DFT results

Q: What does HSE06 give for In on Zr's site in monoclinic ZrO2 (P21/c) (remark: this charge state isn't settled)?
A: The nearest-neighbor In-O distance (charge state -1) is 2.11 Å and the Δr(In) from the lattice site, q = -1 is 0.05 Å.